Simulation summary

LAK ΔSCF on r2SCAN geometries predicts that an O atom (neighbours Ga at 1.84 Å (which has 5 O), Ga at 1.87 Å (5 O), In at 2.09 Å (4 O)) in low-density a-InGaZnO4 (ρ = 4.75 g/cm³) (defect-free, quenched sample 7) (remark: not checked against measurements; a learned potential made the glass) has an O 1s chemical shift in binding energy, referenced to the average of all O sites in the defect-free film of 0.19 eV.
PBEsol ΔSCF on r2SCAN+rVV10 geometries gives an O atom (in a molecule with no bond to the surface; bonded to C and Si; one of 2 alike) of intact adsorbed (3-aminopropyl)triethoxysilane on α-cristobalite SiO2(101) surface with 4.9 single silanol groups per nm² (coverage 0.61 per nm²) (remark: not checked against measurements) a core-level O 1s binding-energy shift (relative to O bonded to C and Si in gaseous APTES) of 0.05 eV.